Computed values

PET-OMat-S (machine-learned potential) run on CoNi4Cu2 [C2/m, monoclinic] finished: Hill-averaged shear modulus GH = 81.03 GPa, E_Hill = 212.3 GPa, largest normal-mode wavenumber at the simulation cell's Brillouin-zone center = 270.2 cm^-1, energy relative to the composition-weighted average of Co5Cu2 and Ni5Cu2 in their C2/m forms = -4.039 meV/atom, Poisson's ratio from the Hill-averaged bulk and shear moduli = 0.310, polycrystalline longitudinal elastic wave velocity vl = 5.706 km s⁻¹
HISS run on MgCu2SiSe3Te [Cm, monoclinic], (010) face, 8.2 Å thick film finished: ionization energy = 6.5 eV
TM run on copper germanium telluride [Cm, monoclinic], Re_{Ge}, 1 in every 5 substituted finished: N(E) within ~0.4 eV of EF = 0.254 states/eV per atom
HSE run on SrCu3O4 [Pm-3n], neutral Cu vacancy, 32-atom cell, from the pure elements (remark: doubtful: it includes the strain energy of another functional's geometry) finished: ΔEf = 0.5 eV
r²SCAN run on InSn3Se4 [P4/mmm, tetragonal], neutral v_{Se} (next to 4 In and 2 Sn), cell size N_atoms = 32 finished: avg. 1NN radial relaxation around the defect (+ outward, − inward) = -0.205 Å, maximum host-atom displacement = 1.083 Å
PBEsol+DMFT run on Mo2VSe6 [Cm], neutral Mo vacancy (site 2 of 2), 27-atom cell finished: highest long-lived on-site d-electron moment in the paramagnetic (PM) phase = 0.403 μ_B, maximum equal-time d-shell moment = 1.861 μ_B
r²SCAN run on Nb4GaGe [P4/mcc, tetragonal], (101) face, 4.0 Å thick film finished: work function φ = 4.3 eV
r²SCAN run on YInV2O8 [I-4m2, tetragonal], (100) face, 10.5 Å thick film finished: surface formation energy = 0.6 J/m2